DFT results

* SnPb4S5 (I4/mmm), using the Pb4SnSe5 cell parameters: HSE06 theoretical minimum vertical band gap 0.714 eV
* SnSi5 (P3m1): GW (G₀W₀@PBE) (remark: doubtful: the step to a band edge, which was taken from another method's bands, may not hold here) theoretical minimum vertical band gap 0.900 eV
* ordered TlMg0.5Zn0.5H3 (Fm-3m), +1.6% (110) biaxial strain: HSEsol (remark: doubtful: the step to a band edge, which was taken from another method's bands, may not hold here) theoretical minimum vertical band gap 1.526 eV
* half-Heusler BiNiSc: GGA-PBE theoretical minimum vertical band gap 0.953 eV